PBEsol on r2SCAN geometries run on Sn on W's site in amorphous Ta40W35Si25, mean over sites (remark: not checked against measurements; a learned potential made the glass; only 1 site gave a value; sites were chosen for an easy hop of the host's atom) finished: defect-pair binding energy with a neighbouring V_W (positive: attractive, negative: repulsive) = 0.15 eV, hopping barrier to a neighbouring vacant W site = 1.04 eV, vacancy-mechanism activation energy referenced to W self-diffusion, ΔEm − Eb with Eb positive for attraction = -1.84 eV
RPBE on r2SCAN geometries run on P substituting for W in amorphous WSi2, mean value over the sites sampled (remark: not checked against measurements; a learned potential made the glass; some hops differ from the host atom's; only 2 sites gave a value; sites were chosen for an easy hop of the host's atom) finished: defect-pair binding energy with a neighbouring V_W (positive: attractive, negative: repulsive) = 0.55 eV, vacancy-mechanism activation energy referenced to W self-diffusion, ΔEm − Eb with Eb positive for attraction = -1.37 eV
r2SCAN run on In on W's site in amorphous Ru46W28N26, mean over sites (remark: not checked against measurements; a learned potential made the glass; only 1 site gave a value; sites were chosen for an easy hop of the host's atom) finished: defect-pair binding energy with a neighbouring V_W (positive: attractive, negative: repulsive) = -0.56 eV, vacancy-mechanism activation energy referenced to W self-diffusion, ΔEm − Eb with Eb positive for attraction = 0.41 eV
PBEsol on r2SCAN geometries run on Nb substituting for W in amorphous Ru46W28N26, mean value over the sites sampled (remark: not checked against measurements; a learned potential made the glass; only 2 sites gave a value; sites were chosen for an easy hop of the host's atom) finished: defect-pair binding energy with a neighbouring V_W (positive: attractive, negative: repulsive) = -0.18 eV, hopping barrier to a neighbouring vacant W site = 0.91 eV, vacancy-mechanism activation energy referenced to W self-diffusion, ΔEm − Eb with Eb positive for attraction = -0.20 eV
PBEsol on r2SCAN geometries run on V at an W site in a-Ru46W28N26, mean value over the sites sampled (remark: not checked against measurements; a learned potential made the glass; only 2 sites gave a value; sites were chosen for an easy hop of the host's atom) finished: defect-pair binding energy with a neighbouring V_W (positive: attractive, negative: repulsive) = -0.05 eV, hopping barrier to a neighbouring vacant W site = 0.75 eV, vacancy-mechanism activation energy referenced to W self-diffusion, ΔEm − Eb with Eb positive for attraction = -0.50 eV